electron-impact dissociative attachment of CHF$_{3}$ gas forming CHF$_{2}$ and F⁻ by PBE0-D3(BJ)//ωB97X-D3(BJ) (remark: not checked against measurements) → thermochemical threshold energy at 0 K 2.06 eV